Simulation summary

Compound & Symmetry & Theory & Result \\
\hline
monoclinic Mg$_{3}$Ag$_{4}$Sn$_{2}$ & C2/m & DFT (r2SCAN) & principal EFG component V$_{zz}$ at the Sn site 10.9 ×10²¹ V/m²; Sn quadrupolar asymmetry parameter η$_{Q}$ 0.43 \\
orthorhombic RbCdAuSe$_{2}$ & Cmme & r²SCAN+rVV10 & principal EFG component V$_{zz}$ at the Rb site 1.13 ×10²¹ V/m²; Rb quadrupolar asymmetry parameter η$_{Q}$ 0.06; magnitude of the Rb quadrupole coupling constant 3.66 MHz; frequency of the uppermost Rb NQR line 1.83 MHz; principal EFG component V$_{zz}$ at the Cd site 5.74 ×10²¹ V/m²; Cd quadrupolar asymmetry parameter η$_{Q}$ 0.54 \\